ωB97X-D3(BJ) gives the reactant complex of the gas-phase abstraction Ir(EtCp)(chd) + OH → Ir(cyclo[C(CHCH3)CHCHCHCH])(chd) + H2O (doublet; chd: 1,3-cyclohexadiene) a r_C–H (bond cleaved in the reaction) of 1.10 angstrom, a Mayer bond order of the C–H bond broken in the reaction of 0.93, a d(O–H) for the bond formed by the reaction of 3.67 angstrom and an O-H MBO (bond formed on reaction) of 0.00.

PBE0-D3(BJ)//ωB97X-D3(BJ) gives the gas-phase dissociation BH(NMe2)2 → BH(NMe2) + NMe2 (remark: not checked against measurements) a bond dissociation energy at 0 K of 4.63 eV.

rev-vdW-DF2 predicts that the dissociation step *SiH(CH₃)₂ → *SiHCH₃ + *CH₃ on the (0001) facet of Ru (remark: not checked against measurements; a bond is so stretched that an adsorbate may be little more than its pieces) has a reaction energy for separately adsorbed reactants and products of -0.49 eV.

RPBE//rev-vdW-DF2 predicts that SiI₃CH₃/HfSi(210) (Si termination, lattice parameters b < c < a) (remark: the same calculation in rev-vdW-DF2 missed its lab check; an adsorbate has partly split; some starts fell apart, so it may be short-lived) has an adsorption energy (negative values indicate binding) of -0.77 eV and a formation energy referenced to gas-phase CH₄, SiH₄, HI and H₂ of -2.36 eV.

r2SCAN+rVV10 predicts that wurtzite GaN with Gd on 8.33% of the cation sites ((0001) film at 0% biaxial strain, one quasi-random Ga44Gd4N48 cell) has a Q_Bader(Ga), mean of 1.65 e, a Q_Bader(Gd), mean of 1.91 e and a Q_Bader(N), mean of -1.67 e.

LAK with a full core hole on r2SCAN geometries gives an O atom (neighbours Ga at 1.84 Å (which has 4 O), Ga at 1.88 Å (4 O), In at 2.25 Å (4 O)) in low-density a-InGaZnO₄ model with ρ = 4.75 g·cm⁻³ (defect-free, quenched sample 3, 1 eV broadening, energy scale calibrated to ZnO's measured peak) (remark: such values missed their lab check; a learned potential made the glass) a photon energy at which the O K-edge absorption cross section first reaches 0.25 Mb of 532.22 eV, an absorption-weighted mean photon energy ⟨E⟩ at the O K edge from 528 to 548 eV of 538.52 eV, an E_peak (O K-edge XAS, peak 1 of 2) of 535.0 eV and an energy of the 2nd of 2 peaks in the O K-edge XANES of 538.1 eV.

r2SCAN on r2SCAN+rVV10 geometries gives a Cl atom (bonded to Cl, and to Ir of the surface) of intact adsorbed Cl2 on Ir(111)-(2×2)-O (θ = 1/4, fcc sites) (coverage 0.98 per nm²) (remark: at best metastable, as a reacted form is lower) a Bader effective charge of chlorine in the ground state of -0.08 e, a q_Bader(Cl) with the core hole (hole charge included) of 0.14 e and a gain in QTAIM electron population of the adsorbate due to the core hole (exaggerates the charge transfer) of 0.95.

r2SCAN+rVV10 gives HF-treated TiO₂ anatase (101) (bare before treatment, 1.7 HF/nm² adsorbed) (1.16 nm² cell) (remark: from a provisional projection) an avg. ICOHP (O–Ti back bonds, intact), before modification, surface O binding 1 added H of -5.92 eV and a mean ICOHP of the intact O–Ti back bonds after modification, for surface O bonded to 1 added H of -3.71 eV.

r2SCAN+rVV10 predicts that one rhodium atom on an unsupported 1T-PtSe₂ monolayer with two selenium vacancies, one on each side, at the closest possible distance (remark: this method missed its lab check) has a transition-state energy for penetration relative to the free atom of -3.71 eV, an energy change on moving one Rh atom from the bulk to the transition state for crossing the sheet of 2.08 eV and an energy of the penetration transition state referenced to the adatom on the pristine sheet of -0.77 eV.

HSE06 (partly with r2SCAN force constants) + T-matrix and Boltzmann transport predicts that gallium-site titanium in wurtzite gallium nitride (charge +1, no free-carrier scattering, 1e20 defects/cm³, averaged over directions) (remark: the same calculation in r2SCAN missed its lab check on dopants that give free carriers; the defect's scattering is probably a little low; from a small supercell, whose images affect the defect strongly) has a lattice thermal conductivity at 300 K with a boundary scattering length of 20 nm of 19.1 W/mK, a lattice thermal conductivity at 300 K with a boundary scattering length of 100 nm of 48.8 W/mK and a lattice thermal conductivity at 300 K with a boundary scattering length of 1000 nm of 105 W/mK.

PBEsol ΔSCF on r2SCAN+rVV10 geometries predicts that an S atom (in C4H4S; bonded to C, and to 2 Co of the surface) of reacted thiophene (rearranged) on bare Co(0001) slab (coverage 1.19 per nm²) (remark: not checked against measurements; other products may be lower) has a core-level S 2p3/2 binding-energy shift (relative to S bonded to 2 C in gaseous thiophene, after adding the adsorbate-free surface's work function) of -2.42 eV.

r2SCAN+rVV10 gives the polar Pca2₁ phase of ZrO₂ with 6.25 cat.% Lu and 6.25 cat.% Ta (stress-free, one quasi-random Zr28Lu2Ta2O64 cell, uniform polarization reversal with oxygen crossing the cation planes, through Pbcm) a transition-state volume per cation of 33.06 Å³ and a computed band gap (at the transition state) of 4.18 eV.

rev-vdW-DF2//r2SCAN+rVV10 predicts that the reaction N-H* + SiHCl3 → N-SiCl3* + H2 on amorphous Si₃N₄ surface with 4.3 NH₂ nm⁻² and 4.3 NH nm⁻² (1.16 nm² cell) (remark: r2SCAN+rVV10 missed its lab check on barriers; includes a surface proton's move; its edge-sharing tetrahedra may be unusually reactive; one patch of a glass that a learned potential made; other bonds change too; the slab has a lower form) has a reaction barrier from the adsorbed state of 0.93 eV.

rev-vdW-DF2 gives SiF₂I₂(ads) → SiF₂I(ads) + I(ads) on Si-terminated NiSi₂(111) (remark: not checked against measurements) a reaction energy for separately adsorbed reactants and products of -1.09 eV.

rev-vdW-DF2 gives Al(C₂H₅)₂Cl on the Al-terminated (110) surface of Al₃Ta (remark: this method missed its lab check; some starts fell apart, so it may be short-lived) an adsorption energy (negative values indicate binding) of -1.70 eV and a formation energy w.r.t. Al(s) + CH₄(g) + HCl(g) + H₂(g) of 0.02 eV.

HSE06 on r2SCAN geometries predicts that an In atom (bonded to 5 O; 3.65 Å from the defect) at an O vacancy (charge +2; the missing O was bonded to 3 In; nearest metals In at 2.1 Å, In at 2.1 Å, In at 2.3 Å, In at 3.5 Å and In at 3.6 Å) in amorphous In₂O₃ (a-In₂O₃) (remark: such values missed their lab check, which had only other elements; a learned potential made the glass; includes a lasting rearrangement of the glass) has a ¹¹⁵In NQCC (C_Q) of -278 MHz.